First-principles data

amorphous InGaZnO4 of low density (5.24 g/cm³), O atom (neighbours Ga at 1.84 Å (which has 3 O), Ga at 1.85 Å (4 O), Zn at 2.13 Å (4 O); 3.32 Å from the defect) at an O vacancy (charge +1; the missing O was bonded to 2 Ga and 1 Zn; nearest metals Ga at 1.8 Å, Zn at 2.1 Å, Ga at 2.7 Å, Zn at 3.1 Å and Zn at 3.6 Å) by LAK on r2SCAN geometries (remark: not checked against measurements; a learned potential made the glass; this form is never the stable one in HSE06) => Fermi contact coupling A_iso of ¹⁷O -46.0 MHz, smallest-magnitude ¹⁷O A-tensor principal component -35.3 MHz, ¹⁷O hyperfine tensor eigenvalue of second-largest magnitude -35.6 MHz, ¹⁷O hyperfine coupling Azz (largest-magnitude principal value) -67.2 MHz